* Cs$_3$AuSn$_2$O$_3$ (cesium gold tin oxide) in P$\bar{3}$m1: vdW-DF3-opt2 ρ 5.65 g/cm^3, E$_{hull}$ (compound itself excluded from the hull) 29 meV/atom